crystal & case & theory & remark & C_Q (e²qQ/h) of ¹⁷O [MHz] & quadrupolar asymmetry parameter η_Q \\
\hline
reduced-density amorphous InGaZnO4 (ρ = 5.24 g cm⁻³) & O atom (bonded to 2 Ga and 1 Zn; 3.15 Å from the defect) at an O vacancy (charge 0; the missing O was bonded to 2 Ga and 1 Zn; nearest metals Ga at 1.5 Å, Ga at 1.6 Å, Zn at 1.9 Å, Zn at 3.1 Å and Ga at 3.7 Å) & DFT-r2SCAN & such values missed their lab check; a learned potential made the glass & 4.06 & 0.82 \\